| Crystal | Symmetry | Case | Theory | Electronic DOS in a window of about ±0.2 eV centered on the Fermi energy [states/eV per atom] | Highest spin magnetic moment among all atomic sites [μB] |
|---|---|---|---|---|---|
| CoPt3 (100) | #139 | thickness t = 5.7 Å | PBEsol | 1.463 | 2.066 |